Within AM05, GaIn<sub>2</sub>AsP<sub>2</sub> (space group Cc, No. 9) is found to have a hole mass (harmonic mean over directions) of 0.119 m_e. Within GLLB-SC, a 2D sheet of 3R-molybdenum(IV) selenide (space group R3m, No. 160) (2-layer-thick film) is found to have a hole mass (harmonic mean over directions) of 1.295 m_e. Within LDA, a 2D sheet of WSSe (space group P-3m1, No. 164) (1 monolayer) is found to have a hole mass (harmonic mean over directions) of 0.415 m_e. Within LDA, ordered Sc<sub>0.4</sub>In<sub>0.4</sub>Al<sub>0.2</sub>N (space group Imm2, No. 44) (remark: doubtful) is found to have a hole mass (harmonic mean over directions) of 0.627 m_e. BiSbSTe<sub>2</sub> (space group C2/m, No. 12) was studied in GGA-PBE, where its hole mass (harmonic mean over directions) equals 0.423 m_e. arsenious sulfide (space group P-1, No. 2) was studied in LDA, where its hole mass (harmonic mean over directions) equals 1.171 m_e. A 2D sheet of ordered Hf<sub>0.5</sub>Zr<sub>0.5</sub>SSe (space group P2/m, No. 10) (1 monolayer) was studied in LDA, where its hole mass (harmonic mean over directions) equals 0.177 m_e. Within r²SCAN, a 2D sheet of bulk Janus 3R-MoSSe (3-layer-thick film) is found to have a hole mass (harmonic mean over directions) of 0.935 m_e. Within r2SCAN+D3(BJ), a 2D sheet of ordered HfSnS<sub>1.5</sub>Se<sub>2.5</sub> (space group Cm, No. 8) (2-layer-thick film) is found to have a hole mass (harmonic mean over directions) of 0.356 m_e. AlScInYO<sub>6</sub> (space group R3, No. 146) was studied in GGA-PBE (remark: doubtful), where its hole mass (harmonic mean over directions) equals 3.008 m_e. Within LDA, ordered Zn<sub>3</sub>Al<sub>0.5</sub>Ga<sub>1.5</sub>O<sub>6</sub> (space group Pm, No. 6) is found to have a hole mass (harmonic mean over directions) of 1.026 m_e and an energy of mixing from Zn3Ga2O6 and Zn3Al2O6 in the R3m structure of 15.56 meV/atom. A sheet of 24H-CdI2 (space group P3m1) (2 layers) was studied in optB88-vdW, where its hole mass (harmonic mean over directions) equals 0.694 m_e. Within optB88-vdW, a 2D sheet of aluminium trichloride (space group C2/m, No. 12) (1 monolayer) (remark: doubtful) is found to have a hole mass (harmonic mean over directions) of 1.965 m_e. AlGaInAs<sub>3</sub> (space group Cm, No. 8) was studied in GGA-PBEsol (remark: doubtful: the gap is so narrow that the bands may be inverted), where its hole mass (harmonic mean over directions) equals 0.059 m_e. Within LAK, wulfenite (lead molybdenum oxide) (space group I4<sub>1</sub>/a, No. 88) is found to have a hole mass (harmonic mean over directions) of 1.464 m_e. ordered In<sub>0.5</sub>Ga<sub>0.25</sub>Al<sub>0.25</sub>Sb (space group I-42m, No. 121) was studied in r²SCAN, where its hole mass (harmonic mean over directions) equals 0.077 m_e.